DFT results

1. Co2LaGeSi [I4mm, tetragonal]: DFT-PBEsol N(E) within ~0.2 eV of EF 0.831 states/eV per atom